Computed values

Within HSE06, HgMgAg₂F₆ (space group R3, no. 146) (with the lattice vectors of Na₂MgHgF₆) is found to have a calculated smallest direct gap of 3.161 eV.

BiK₂O₃F (space group I4mm, no. 107) was studied in AM05 (remark: doubtful: the gap is so narrow that the bands may be crossed or inverted), where its calculated smallest direct gap equals 0.350 eV.

Within PBEsol, ordered Cd₀.₅Hg₀.₅S (space group I4̄2d, no. 122) (+1.5% (100) biaxial strain) (remark: doubtful: the gap is so narrow that the bands may be crossed or inverted) is found to have a calculated smallest direct gap of 0.131 eV.

Hf₃GeO₈ (space group P4̄3m, no. 215) was studied in r²SCAN+SOC, where its calculated smallest direct gap equals 4.921 eV.

PdFr₂H₆ (space group Fm3̄m, no. 225) (3 GPa) was studied in HSE06, where its calculated smallest direct gap equals 4.176 eV.

Within HSE06, Ag2SiSTe2 (space group Cmc21) is found to have a calculated smallest direct gap of 1.651 eV.

ZnAgPO₄ (space group I4̄, no. 82) was studied in revM06, where its calculated smallest direct gap equals 6.370 eV.

Within AM05, Ga2AlP3 (space group P63mc) is found to have a calculated smallest direct gap of 1.579 eV.

Hg3ZnSe3Te (space group Pm) was studied in HISS, where its calculated smallest direct gap equals 0.662 eV and its hole mass (harmonic mean over directions) equals 0.145 m_e.

Within HLE17, ordered Mg₀.₅Cd₀.₅Se (space group P4̄m2, no. 115) (with the lattice vectors of MgCdS₂) is found to have a calculated smallest direct gap of 2.909 eV.

Within DD-r²SCANH, AlAuS₂ (space group C2/c, no. 15) (-0.75% (001) biaxial strain) is found to have a calculated smallest direct gap of 2.316 eV.

AgGa3As2Se2 (space group P-4m2) was studied in HSE06, where its calculated smallest direct gap equals 0.988 eV.

MoLuN₃ (space group Cmcm, no. 63) was studied in sX-LDA, where its calculated smallest direct gap equals 1.391 eV.

ordered Si₀.₅Sn₀.₅ (space group Cm, no. 8) (3 GPa) was studied in HSEsol (remark: doubtful), where its calculated smallest direct gap equals 0.459 eV.

Ca₂Sr₂Rb₃CsAs₄ (space group Fmm2, no. 42) (0.5 GPa) was studied in LDA, where its calculated smallest direct gap equals 1.029 eV.

AuYSr₂O₆ (space group Fm3̄m, no. 225) (with the lattice vectors of Ba₂YAuO₆) was studied in optPBE-vdW, where its calculated smallest direct gap equals 1.567 eV.